compound; space group; method; calculated bandgap energy [eV]
Au7 Zr1; Fm-3m; LAK; 0.00